DFT results

| Formula | Theory | Li-C bond length to the leaving ligand in the reactant [angstrom] | Total WMBO to the leaving ligand | QTAIM charge of the leaving ligand in the reactant [e] | Electronic dissociation energy to unrelaxed fragments [kJ/mol] |
|---|---|---|---|---|---|
| gas-phase reaction Li(C5Me5) → Li + C5Me5 | PBE0-D3(BJ) | 2.072 | 0.20 | -0.86 | 325 |